We ran ωB97M-V/SMD//B3LYP-D4 with no outer waters on [Ba(HO2)(OH)(H2O)6] in aqueous solution (distorted square antiprismatic, singlet, ligand bound by 1 OH, protonated at coordinated O; ligand, in any protonation state: peroxide) and found that its Wiberg bond order from Ba to the ligand's OH is 0.04, its Wiberg bond order from Ba to hydroxide is 0.06 and its highest Wiberg bond order from Ba to water is 0.04.